{"formula": "NaLi₃ZrSe₂S₂", "sg": "Cmm2", "xc": "PET-MAD-S 1.6+D3(BJ) (machine-learned potential)", "lowest optical phonon at the zone centre (negative if imaginary) [cm⁻¹]": 68.58}